DFT results

According to hybrid DFT (HSE06), a sheet of PtSSe (remark: doubtful) has an electron affinity of 4.6 eV.

At the HSE06@PBE level, the (11-20) facet of ZnSiN2 (R3m) (7.6 Å film) shows an electron affinity of 4.0 eV.

At the DFT-PBE level, the (1 0 0) facet of Rh2O3(II)-type In2O3 (16.0 Å film) shows an electron affinity of 5.0 eV. In the lab, In2O3 (Ia-3) shows an electron affinity of 4.5 eV.

According to r2SCAN+D3(BJ), a two-dimensional crystal of InS (P63/mmc) (4 layers) has an electron affinity of 4.6 eV.

At the PBE+D3 level, the (1 0 0) facet of HgCd2SSe2 (Imm2) (6.4 Å film) shows an electron affinity of 4.3 eV.

According to DFT (r2SCAN), the (0 1 0) facet of GaIn2YN4 (Cm) (7.1 Å film) has an electron affinity of 3.4 eV.

At the DFT (LDA) level, a sheet of SnGeCr4Si2Se12 (remark: doubtful) shows an electron affinity of 5.0 eV.

At the HSE06@PBE level, the (0 1 0) facet of baddeleyite-type NbNO (P21/c) (5.0 Å film) shows an electron affinity of 1.9 eV.

At the DFT (r2SCAN) level, the (11-20) facet of Cd2SrSb2 (P-3m1) (7.1 Å film) shows an electron affinity of 3.4 eV.

At the DFT (LDA) level, a sheet of NbS2Cl2 (C2/m) (1 layer) shows an electron affinity of 4.3 eV.

According to PBE+D3(BJ), a two-dimensional crystal of 2H beta-GaSe (2 layers) has an electron affinity of 3.9 eV. Experimentally, GaSe (phase not stated) has an electron affinity of 3.35 eV.

At the PBE+rVV10L level, the (0 0 1) facet of rutile GeO2 (7.2 Å film) shows an electron affinity of 6.4 eV.

At the DFT (LDA) level, the (110) surface of ScInN2 (P4/mmm) (9.0 Å film) shows an electron affinity of 3.9 eV.

According to HSEsol, the (1 1 0) facet of AlScN2 (P4/mmm) (8.6 Å film) has an electron affinity of 1.8 eV.

According to DFT-PBEsol, the (100) surface of ZnSO4 (I-4) (10.0 Å film) has an electron affinity of 4.1 eV.

According to HSE06@PBE, the (1 1 0) facet of HgNa2O2 (I4/mmm) (9.8 Å film) has an electron affinity of 2.8 eV.

At the HSE06@PBE level, the (11-20) facet of Sn2SeTe (R-3m) (8.7 Å film) shows an electron affinity of 3.7 eV.

According to DFT (LDA), the (1 1 0) facet of MgCO3 (Pnma) (4.7 Å film) has an electron affinity of 2.9 eV.

According to PBEsol+D3, a sheet of InTe (P63/mmc) (3 layers) has an electron affinity of 4.0 eV.

At the RPBE level, the (11-20) surface of HgZnSe2 (P3m1) (4.1 Å film) shows an electron affinity of 3.4 eV.

At the DFT (r2SCAN) level, the (10-10) surface of Ge3Si (P63mc) (13.9 Å film, hydrogen-capped) shows an electron affinity of 3.7 eV.

According to optB88-vdW, a (110) film of CdTe (about 14 Å thick, with S for the outermost Te) has an electron affinity of 4.5 eV.

At the hybrid DFT (HSE06) level, the (0 1 0) facet of TiZrS4 (P21/m) (5.5 Å film) shows an electron affinity of 5.4 eV.

At the DFT-PBEsol level, the (0 1 0) facet of Pb5Se2Te3 (C2/m) (9.5 Å film) shows an electron affinity of 3.8 eV.

At the DFT-PBE level, the (11-20) facet of SnSi2Ge3 (P3m1) (4.1 Å film, hydrogen-capped) shows an electron affinity of 3.1 eV.

At the RPBE level, the (11-20) facet of GaBAs2 (R3m) (7.4 Å film) shows an electron affinity of 4.3 eV.

At the MS2 level, the (0 1 0) facet of Ga4PAs3 (Cm) (6.0 Å film) shows an electron affinity of 4.8 eV.

At the DFT (r2SCAN) level, the (1 0 0) facet of Zn2Mg3O5 (C2/m) (17.3 Å film) shows an electron affinity of 5.0 eV.

According to rev-vdW-DF2, a two-dimensional crystal of MoWO6 (Amm2) (1 layer) (remark: doubtful) has an electron affinity of 8.9 eV.

According to DFT (r2SCAN), a sheet of ZrTi2Se6 has an electron affinity of 5.4 eV.

At the DFT-PBEsol level, the (11-20) facet of In5P3As2 (R3m) (4.2 Å film) shows an electron affinity of 3.7 eV.

At the r2SCAN+rVV10 level, the (0 0 1) facet of SnBa2O4 (I4/mmm) (20.2 Å film) shows an electron affinity of 1.1 eV.